First-principles data

When an intermediate in the gas-phase exchange of ligands between MoF<sub>5</sub> and BH<sub>3</sub> to give MoHF<sub>4</sub> and BH<sub>2</sub>F (doublet, with both the old and the new bonds) is calculated with ωB97X-V, the Mo-F distance (bond that the reaction breaks) is 2.05 Å, the Mo-F Mayer bond order (bond that the reaction breaks) is 0.39, the B-H distance (bond that the reaction breaks) is 1.35 Å, the B-H Mayer bond order (bond that the reaction breaks) is 0.52, the Mo-H distance (bond that the reaction forms) is 1.90 Å and the Mo-H Mayer bond order (bond that the reaction forms) is 0.45.